DFT results

Sb2O3 (space group Fd-3m) | HSE06 | theoretical energy gap: 4.33 eV; vs experiment: band gap 4.2 eV (senarmontite)
yttrium nickel zinc boride (YNi₃ZnB) (space group P6/mmm, No. 191) | r²SCAN | theoretical energy gap: 0.00 eV
LiMnAs (space group P4/nmm) | r²SCAN+rVV10 | theoretical energy gap: 0.79 eV
thallium nickel chloride (TlNiCl₃) (space group P6₃/mmc, No. 194) | HSE06 | theoretical energy gap: 4.12 eV